At the PBE level, Ge substituting for As in a sheet of TaAsBr (25% Ge) (remark: doubtful) shows a work function of 3.49 eV.

According to optB88-vdW, the (100) surface plane of RuNi<sub>3</sub> (Pmmn) (film thickness 6.2 Å) has a work function of 5.17 eV.